Calculated properties

compound  space group  system  functional  remark  result
reaction Rh(cyclo[CH2CH2CHCHCH2CHCHCH])(Cp)* → Rh(Cp)* + cyclo[CH2CH2CHCHCH2CHCHCH]* on Rh(100)  -  -  RPBE//rev-vdW-DF2  an adsorbate's ring lies on the surface, and has nearly left its metal; close to its periodic image, so may depend on the cell's size; DFT didn't follow the whole path; an earlier saddle may be higher  activation barrier from the adsorbed reactant 0.79 eV
amorphous multicomponent oxide with In, Ga and Zn cations in a mole ratio of 1:3:6  -  O atom (bonded to 2 In and 2 Zn; 2.40 Å from the defect) at an O vacancy holding one H (charge +1; as H on metal; the missing O was bonded to 1 Ga and 3 Zn; nearest metals Ga at 1.7 Å, Zn at 2.0 Å, Zn at 2.1 Å, Zn at 2.6 Å and Zn at 3.4 Å)  r²SCAN  not checked against measurements; a learned potential made the glass; without the cell's charged background, about 0.2 eV higher per unit of positive charge; with the core hole its sign may differ  initial-state O 1s binding-energy shift (relative to its element's mean in the defect-free film) 0.40 eV; initial-state O 1s binding-energy shift (relative to the same atom without the defect) 0.48 eV
Ru/o-ZrO2/Ru stack in short circuit ((111)-oriented Pca2_1 film, (0001)-oriented metal)  -  6 cation planes thick, hcp Ru strained to fit the film, abrupt single-domain model, polarization counted from cubic fluorite, with 1/2 O added for each outermost cation at its top interface  RPBE on r²SCAN+rVV10 geometries  not checked against measurements  difference between the polarities in the two interfaces' mean electron barrier (polarized up minus down) -0.04 eV; energy difference between the polarities (polarized up minus down) -0.50 J/m²
reactant complex of the gas-phase protolysis Ru(MeCp)2 + HCOOH → Ru(HCOO)(MeCp) + MeCpH  -  singlet; MeCpH: 1-methylcyclopentadiene  ωB97X-D3(BJ)  -  entropy at 298 K and 1 bar relative to the separated reactants -152.9 J/(mol K); total Hirshfeld charge on the first reactant's atoms 0.06 e
clean Si(001)-2×1, strained by +3.0% in its plane  -  neutral Bi atom on Si's site, 2.51 nm² cell  r²SCAN+rVV10  this method missed its lab check; a bare dimer is flat rather than buckled in some state; includes a rearrangement of the surface; on this stretched face a flat dimer may be lower; the reference has a trapped carrier, so it depends on that one's depth  segregation energy from the ninth atomic layer to the fourth atomic layer (under a dimer row) (negative if favourable) -0.62 eV
V_O + F near the interface of amorphous Al2O3 on beta-Ga2O3(-201)  -  6.0 Å into β-Ga2O3 from interface 1  HSE06  one site in one model; not checked against measurements  binding energy (positive if bound) relative to a free F atom (charge +1 before and after) 6.28 eV; binding energy (positive if bound) relative to a free F atom (Fermi level at the VBM of β-Ga2O3) 2.69 eV; binding energy (positive if bound) relative to a free F atom (Fermi level at mid-gap of β-Ga2O3) 4.78 eV; binding energy (positive if bound) relative to a free F atom (Fermi level at the CBM of β-Ga2O3) 4.93 eV
the aqueous conversion of [Bi(CH3N5)2(OH)2(H2O)]⁺ (roughly square pyramidal, singlet, ligand bound by 2 ring N, protonated at ring N ×2) to [Bi(CH3N5)2(OH)2]⁺ (seesaw, singlet, ligand bound by 2 ring N, protonated at ring N ×2)  -  balanced by liquid water; ligand, in any protonation state: 5-aminotetrazolate  ωB97M-V/SMD//B3LYP-D4 with no outer waters  not checked against measurements  standard Gibbs energy change at 25 °C -7.9 kJ/mol
alpha-quartz silicon dioxide  -  Ga_Si-Li_i pair, charge +1, spin 1/2, about C1 symmetry, nucleus: O with 2 Si at 1.59 to 1.64 Å, 2.52 Å from the atom with the most spin  HSE06  HSE06, which gave the structure, may spread the hole too far  isotropic ¹⁷O hyperfine coupling a -11.6 MHz; axial ¹⁷O hyperfine coupling b (A∥ = a + 2b) -13.6 MHz; quadrupole coupling eQVzz/h of ¹⁷O -4.81 MHz; field-gradient asymmetry η 0.34; net spin on the atom (in its Voronoi cell) 0.073 electrons; net s spin on the atom (in its PAW sphere) 0.002 electrons
zinc-blende CdTe  F-43m  Sn on Cd's site  r²SCAN+rVV10 with HSE06 band edges  -  zero phonon line (hole capture at charge 0) 0.98 eV; relaxation energy (hole capture at charge 0) 0.28 eV; mean phonon energy (hole capture at charge 0) 14 meV; lower bound on the Huang Rhys factor (hole capture at charge 0) 19.5; classical barrier to nonradiative capture (hole capture at charge 0) 0.45 eV; emission width at 300 K (hole capture at charge 0) 0.29 eV
Sn-substituted Pbca ZrO2 (antipolar orthorhombic), Sn/(all cations) = 6.25%  -  in-plane cell vectors of the polar phase's (111) plane scaled by 0% biaxial strain, own orientation of lowest energy, one special quasi-random Zr30Sn2O64 cell  r²SCAN+rVV10  not checked against measurements  shortest edge of the pseudocubic cell 5.039 Å; middle edge of the pseudocubic cell 5.084 Å; longest edge of the pseudocubic cell 5.264 Å
Ge4Se3S  No. 2  W_i, chemically ordered alloy  HSE06  a lower state may be missing; spin-orbit coupling matters here, and is left out; less sure for a partly filled d or f shell; a charge may not be stable; this method missed its lab check  transition level above valence band (+4/+3) 0.25 eV; transition level below conduction band (+4/+3) 1.21 eV; transition level above valence band (+3/+2) 0.40 eV; transition level below conduction band (+3/+2) 1.06 eV; transition level above valence band (+2/+1) 0.61 eV; transition level below conduction band (+2/+1) 0.85 eV
Ge4SeS3  No. 2  Sc_Ge, ordered alloy, Wyckoff position 2i, coordinated by 3 S at an average distance of 2.44 Å  HSE06  less sure for a partly filled d or f shell; this method missed its lab check  transition level above valence band (+1/0) 1.27 eV; transition level below conduction band (+1/0) 0.37 eV
bixbyite indium sesquioxide  -  Si_i, charge state +4, free-carrier scattering neglected, defect concentration 1 × 10²⁰ cm⁻³  r²SCAN + T-matrix and Boltzmann transport  this method missed its lab check on dopants that give free carriers; the defect's scattering is probably a little low  lattice thermal conductivity at 200 K 12.1 W/(m K); lattice thermal conductivity at 400 K 6.83 W/(m K); lattice thermal conductivity at 600 K 5.01 W/(m K)
bare monoclinic HfO2(001)  -  intact adsorbed C2H4, coverage 0.95 per nm²  r²SCAN on r²SCAN+rVV10 geometries  the surface is metastable, as it has a lower form; a bond of the surface opens  shift of the vacuum level by the adsorbate (relative to the adsorbate-free surface) -0.12 eV
the reaction BH2N(C(CH3)(NCH3))(CH3)* → Me-amd* + BH2* on Cu(111)  -  Me-amd: N,N'-dimethylacetamidinate  optB88-vdW//rev-vdW-DF2  the same calculation in rev-vdW-DF2 missed its lab check; a lower, chelated state may have been missed  activation barrier from the adsorbed reactant 1.11 eV
amorphous InGaZnO4 with a low mass density of 4.75 g cm⁻³  -  O atom (bonded to 3 Ga; 3.12 Å from the defect) at an O vacancy (charge +2; the missing O was bonded to 2 Ga and 2 Zn; nearest metals Ga at 1.7 Å, Zn at 2.1 Å, Ga at 2.5 Å, Zn at 2.7 Å and Ga at 3.1 Å)  HSE06 on r²SCAN geometries  such values missed their lab check; a learned potential made the glass; includes a lasting rearrangement of the glass  quadrupole coupling C_Q of ¹⁷O 4.72 MHz
V_O complex with 2 N replacing 2 neighboring O, near the a-HfO2/a-In3GaZn2O8 interface  -  0.5 angstroms inside the In3GaZn2O8 (amorphous) from interface 1  HSE06  one site in one model; involves a charge at which two N have bonded as N2 or its anion; the defect moves or rebonds away from this site  net spin moment (charge state +5) 1 μB; largest Hirshfeld spin of one atom, on N (charge state +5) 0.44 μB
hydroxylated anatase TiO2(001) surface (4.7 terminal OH/nm²)  -  O atom (in C11H19O2Ti; bonded to H and Ti, and to Ti of the surface) of the adsorbed product of the step O-Ti(C5Me5)(OMe)2* + H2O → O-Ti(C5Me5)(OH)(OMe)* + MeOH (earlier: Ti(C5Me5)(OMe)3 binds at O-H and loses OMe as MeOH), areal coverage of 0.78 per square nanometer  r²SCAN on r²SCAN+rVV10 geometries  the real surface's full reconstruction is left out; the product may have lower forms  Bader charge of O (ground state) -1.27 e; Bader charge of O (with the core hole, counting its charge) -0.81 e; adsorbate's gain of Bader electrons with the core hole (which overstates the charge transfer) 0.22
a-SiBCN containing 8 at.% H (Si28B24N54C8H10 cell)  -  reaction B-N + HBr → B-Br + H-N of one molecule with one B-N bond, attack on the B of one BN3 unit, at a 1.47 Å bond selected for a low-lying product, leaving N shared by 3 B at 96° and 118° to that bond  PBE0-D3(BJ) on r²SCAN+rVV10 geometries  the glass is a bond-switching model; this glass's gap and easiest reactions may be those of defects; the attacked bond doesn't fully break  calculated gap of the cell at Γ (at the transition state) 4.08 eV; calculated gap of the cell at Γ (in the product) 4.08 eV
amorphous indium-zinc oxide (2:1 In:Zn)  -  O atom (bonded to 3 In; to 3 In and 1 Zn without the defect; 2.40 Å from the defect) at an O vacancy (charge +2; the missing O was bonded to 4 In; nearest metals In at 2.3 Å, In at 2.4 Å, In at 2.5 Å, In at 2.8 Å and Zn at 3.4 Å)  LAK on r²SCAN geometries  such values missed their lab check; a learned potential made the glass  quadrupole coupling C_Q of ¹⁷O 4.39 MHz
initially bare Ir(100), after adsorbing 13.6 N per nm²  -  reaction 1/2 N2(g) → N(surface), 1.18 nm² cell  RPBE//r²SCAN+rVV10  r2SCAN+rVV10 missed its lab check; a rebuilt layer, which a real surface needn't reach  mean reaction energy (from zero up to this coverage) 0.83 eV; mean reaction energy (from 10.2 per nm² up to this coverage) 1.71 eV
AlSe/ZrS2 bilayer with AlSe in the GaSe structure on top, parallel, AbC AbbA stacking  -  atomic planes listed from the bottom, A/B/C for anions, layers strained to share one in-plane unit cell  rev-vdW-DF2  not checked against measurements  electrostatic potential step (vacuum above minus below) 118.3 mV; interlayer shear mode of rigid layers 18.7 cm-1; interlayer breathing mode of rigid layers 35.9 cm-1
hydroxylated α-Al2O3(0001) (15.3 bridging OH/nm²)  -  band of the bend of OH bonded to two Al (the 3rd highest in wavenumber of 4 such; one mode per cell) at the reacting site after the step O-H* + MoF6 → O-MoF5* + HF, 1.4 nm² per periodic cell  r²SCAN+rVV10  not checked against measurements; the product may have lower forms  infrared intensity (per cell, field normal to the surface) 17 km/mol
gaseous AlCl2(NiPr2)  -  name: dichloro(diisopropylamido)aluminium  G0W0@ωB97X-D3(BJ)//ωB97X-D3(BJ)  -  binding energy of occupied level 1 (counted from the highest, with levels of like energy grouped) 8.8 eV